Computed values

[DFT (r2SCAN)] Mg5Ga4 (C2/m): reflectance dip wavelength = 720 nm, dip reflectance = 61 %
[r2SCAN shifted to the HSE06 gap] KAuP2 (C2/c): calculated offset of the absorption onset above the band gap = 0.77 eV, threshold energy for direct absorption of 10 per micrometer = 2.74 eV, α at 589 nm (direct transitions only) = 3.4 per μm, photovoltaic efficiency limit of a 0.5 μm film from direct optical transitions = 12.3 %